Calculated properties

crystal	symmetry	case	method	remark	result
amorphous In-Ga-Zn oxide (In:Ga:Zn = 10:1:1)	-	In atom (bonded to 5 O; 3.78 Å from the defect) at an O vacancy (charge +2; the missing O was bonded to 4 In; nearest metals In at 2.2 Å, In at 2.4 Å, In at 2.7 Å, In at 2.8 Å and In at 3.5 Å)	DFT (r2SCAN)	such values missed their lab check, which had only other elements; a learned potential made the glass	¹¹⁵In quadrupolar coupling constant C_Q 195 MHz; EFG asymmetry parameter η 0.55
alpha-CaF2	-	substitutional Re on the Ca site	DD-RSH-CAM	spin-orbit coupling matters here, and is left out; less sure for a partly filled d or f shell; a charge may not be stable; an unsure finite-size correction; the host's gap may be too wide	(5-/4-) transition level above the valence band 13.09 eV; (5-/4-) transition level below the conduction band 0.25 eV
non-crystalline Ga2O3	-	O atom (bonded to 3 Ga; 3.69 Å from the defect) at an O vacancy holding one H (charge +1; as H on metal; the missing O was bonded to 3 Ga; nearest metals Ga at 1.9 Å, Ga at 2.2 Å, Ga at 2.2 Å, Ga at 3.2 Å and Ga at 3.4 Å)	LAK on r2SCAN geometries	such values missed their lab check; a learned potential made the glass	NQCC C_Q for ¹⁷O 5.40 MHz
the gas-phase addition MoO2Br2 + HCOOH → MoO(HCOO)(OH)Br2	-	-	ωB97M-V//ωB97X-D3(BJ)	-	κ_Eck at 100 °C for the highest-lying TS 1; κ_Eck at 200 °C for the highest-lying TS 1; κ_Eck at 300 °C for the highest-lying TS 1; κ_Eck at 400 °C for the highest-lying TS 1
amorphous In-Ga-Zn oxide (In:Ga:Zn = 5:1:6)	-	O atom (neighbours Ga at 1.82 Å (which has 5 O), Zn at 1.94 Å (4 O), In at 2.10 Å (6 O)), defect-free, quenched sample 6	HSE06 ΔSCF on r2SCAN geometries	not checked against measurements; a learned potential made the glass	ΔEB(O 1s) with respect to the pristine-film O average -0.01 eV
a shorted capacitor of wurtzite Al0.67Sc0.33N (0001) between Ru(0001) electrodes	-	8 cation planes thick, ordered alloy with zigzag chains of the rarer cation, hcp Ru strained to fit the film, abrupt single-domain model, with 2/3 N added for each outermost cation at its top interface, polarized away from the top interface	r2SCAN+rVV10	not checked against measurements; includes any change in the interface's reconstruction	excess-N formation energy E_f relative to the stoichiometric interface (μN from N2 at 0 K, uncorrected) 0.57 eV per N added
an O vacancy near the interface of amorphous La2O3 on amorphous HfO2	-	0.4 Å into the amorphous HfO2 from interface 2, at a site bonded to 3 Hf + 1 La	hybrid DFT (HSE06)	one site in one model; a metastable level; the glass itself may hold the carrier; not converged with the cell's size; a lower structure may be missing; this method missed its lab check; includes rebonding	vertical trap level ET − EV(a-La2O3) for charge +1 → +2 2.07 eV; reorganization energy in the final charge state, q = +1 → +2 1.75 eV; mass-weighted structural difference between the equilibrium geometries in charge states +2 and +1 9.8 amu^½ Å
diamond cubic Si	-	pair made of interstitial Fe and substitutional Ga, total magnetic moment 4 μB for q = +1 and 3 μB for q = 0	hybrid DFT (HSE06)	the carrier changes its orbital on the way; such barriers missed their lab check, and real ones can be far lower	electron capture barrier from Marcus theory (initial charge state +1) 2.09 eV; Marcus barrier height for hole trapping at the defect with charge 0 0.07 eV
4H-SiC (P63mc) with Ti on 2.78% of the C sites (1.3×10²¹ cm⁻³)	-	periodic array of neutral dopants, site beside 4 Si (quasi-cubic), at the undoped r2SCAN lattice, site symmetry m, no spin-orbit coupling	HSE06 on r2SCAN geometries	not checked against measurements	change in energy on doping of the lowest level arising from the conduction band edge splitting -1.336 eV; unfolding weight of the lowest-energy CBM sublevel 9 %; doping-induced shift of the second-lowest level of the split conduction band edge -0.010 eV; Bloch spectral weight of the next-to-lowest level of the split CB edge 55 %; doping-induced conduction band edge shift ΔEc for the third split level from the bottom 0.462 eV; w3 of the split conduction band minimum 9 %
monoclinic HfO2	P21/c	pair made of an O monovacancy and substitutional S on the O site, charge +1, spin 1/2, on the O site with 3 Hf at a mean 2.08 Å and the O site with 3 Hf at a mean 2.08 Å, about C1 symmetry, nucleus: Hf with 7 O at 2.04 to 2.24 Å, 3.89 Å from the atom with the most spin	PBEsol on HSE06 geometries	hardly checked against measurements for such a metal; the orbital term is left out, and may be large; the isotropic part lacks core polarization	¹⁷⁷Hf Fermi contact hyperfine interaction 14.2 MHz; dipolar ¹⁷⁷Hf hyperfine coupling constant T (A∥ = a_iso + 2T) -0.36 MHz
MoS2 monolayer after addition of O at an areal density of 11.5 per square nanometre	-	recoil ejection of SO2 from the surface, 1.40 nm² cell, 0 K, initial velocity along the outward normal given to the whole SO2 unit, which is anchored by 2 S-O bonds and whose S sits 3.55 Å below the top atom	r2SCAN molecular dynamics	not checked against measurements; may be off, as the trajectory didn't conserve energy well	estimated outward kinetic energy of the ejected SO3 after a recoil of 2.747 eV 0.08 eV
structural model 3 of the Si(001)/SiO2 interface	-	Si dangling bond (backed by three Si, a centre of the Pb family) with Al in place of the Si near the interface, 0.9 Å on the silicon side of interface no. 1	hybrid DFT (HSE06)	one site in one model; one charge is only metastable; this method missed its lab check	(0/-1) charge transition level above the Si VBM 1.47 eV
amorphous Ga-Zn oxide (Ga:Zn = 1:2)	-	Zn atom (bonded to 4 O; 2.06 Å from the defect) at an O vacancy (charge +2; the missing O was bonded to 1 Ga and 2 Zn; nearest metals Zn at 2.1 Å, Zn at 2.1 Å, Ga at 2.5 Å, Zn at 2.9 Å and Zn at 3.3 Å)	LAK on r2SCAN geometries	such values missed their lab check; a learned potential made the glass; includes a lasting rearrangement of the glass	⁶⁷Zn quadrupole coupling constant (C_Q) 16.5 MHz
gas-phase abstraction Ru(EtCp)(dmpd) + F → Ru(cyclo[C(CH2CH2)CHCHCHCH])(dmpd) + HF	-	dmpd: 2,4-dimethylpentadienyl	ωB97X-D3(BJ)	-	entropy change of the reaction at 298 K and 1 bar 11.1 J/(mol K); change in zero-point energy on reaction -9.8 kJ/mol
gas-phase silylation Pt(MeCp)(CH3)3 + Si2Cl6 → Pt(SiCl3)(MeCp)(CH3)2 + SiCl3CH3	-	-	PBE0-D3(BJ)//ωB97X-D3(BJ)	not checked against measurements	ΔrH(298 K) -170.1 kJ/mol
free pair of neutral hafnium and thallium atoms	-	lowest state identified, negative values mean the thallium end is negative	scalar-relativistic r2SCAN	-	dipole moment at R = 1 Å -4.66 D; dipole moment at R = 1.1 Å -0.16 D; dipole moment at R = 1.2 Å -0.78 D; dipole moment at R = 1.3 Å -1.38 D; dipole moment at R = 1.4 Å -1.78 D; dipole moment at R = 1.5 Å -1.91 D
an extra Ni atom in amorphous Al3O3N	-	charge +3, Fermi level at mid-gap, mean over cells' lowest sites	r2SCAN+rVV10 on r2SCAN geometries	not checked against measurements; a learned potential made the glass; the glass settled further in some cells	dissolution energy relative to bulk Ni 4.03 eV; dissolution energy with respect to a free Ni atom -0.82 eV
O vacancy in amorphous In–Mg–O with a cation ratio In:Mg of 5:1	-	mean across sites	hybrid DFT (HSE06)	a learned potential made the glass; probably too shallow; leaves out levels buried in the valence band, so may be too shallow; some of its traps are shallow in r2SCAN, and may ionise in a larger cell	EKS − E_CBM for the filled defect level, q = 0 -0.68 eV
bixbyite In2O3	Ia-3	pair made of substitutional Zn on the In site and substitutional Hf on the In site, charge +1, spin 1/2, on the In site with 6 O at a mean 2.19 Å and the In site with 6 O at a mean 2.19 Å, about C1 symmetry, nucleus: Zn with 6 O at 2.06 to 2.31 Å, part of the defect, 2.08 Å from the atom with the most spin	r2SCAN on HSE06 geometries	a lower, rearranged state exists	⁶⁷Zn quadrupolar coupling constant CQ 7.41 MHz; ∫(ρ↑ − ρ↓) dV over the atom's Voronoi cell 0.042 electrons
Ir(111), with a quarter layer of O in fcc hollows (2×2)	-	Cl atom (bonded to W; Cl-W 2.30 Å) of intact adsorbed WOCl4, coverage 0.98 per nm²	r2SCAN on r2SCAN+rVV10 geometries	partly dissociated, with a bond stretched by over 18%; at best metastable, as a reacted form is lower; a bond of the surface opens	ground-state partial charge on Cl from Bader analysis -0.49 e; Bader atomic charge q(Cl) in the core-hole final state, hole charge counted 0.06 e; ΔN_Bader of the adsorbate (core-hole state minus ground state, overestimates charge transfer) 0.76
metal-insulator-metal stack (amorphous HfO2, TiN(001) electrodes)	-	Hf atom (bonded to 1 H at 1.99 Å, 5 O at 2.07 to 2.31 Å and 1 N at 2.34 Å; bonded to the added H; 2.4 Å into the amorphous HfO2 from the electrode's outer plane) at interstitial H (1.6 Å into the amorphous HfO2 from the electrode's outer plane) in a stack	LAK ΔSCF on r2SCAN geometries	atoms' shifts narrowly missed their lab check; one small model of the interface; the stack has a lower, rebuilt form; includes a wider rearrangement of the stack; atoms move off their sites; a final state screened by an electron from the metal, up to 1 eV under the poorly screened one; the oxide's binding energies are probably too high	Fermi-referenced Hf 4f binding energy of the solid minus the vacuum-referenced value for HfF4 gas -8.21 eV
chlorinated α-Al2O3(0001), with 5.1 terminal Cl and 5.1 bridging OH per nm²	-	reaction O-H* + GaMe3 → O-GaMe2* + CH4 (first ligand exchange), surface cell area 1.37 nm²	HSE06-D3(BJ)//r2SCAN+rVV10	not checked against measurements	adsorption energy before reaction (negative if bound) -0.51 eV
H-passivated Ge(111)	-	reaction GeCl2(g) + H* → GeHCl2* (insertion in a surface bond) at a surface Ge atom, surface cell area 1.25 nm²	r2SCAN+rVV10	-	ZPE shift of the forward reaction barrier, from the adsorbed state -0.01 eV; zero-point vibrational contribution to the energy of the activated complex, relative to the separated reactants -0.01 eV; ΔE_ZPE of adsorption, prior to reaction 0.00 eV; ZPE correction to the reaction energy, separated reactants → product 0.05 eV
additional N atom in a-W36Si14N50	-	in one cell, at the highest saddle of the easiest endless path, with nearby atoms W 1.86, W 1.99, W 2.10, W 2.23 Å away	DFT (r2SCAN)	a learned potential made the glass; no mode is imaginary here, as the unstable one also moves the host	N vib. freq. (lowest of 3, fixed host) 440 cm^-1; N local vibrational mode (LVM) frequency (middle of three, fixed host) 630 cm^-1; nitrogen vibrational wavenumber in the fixed host (highest of three modes) 841 cm^-1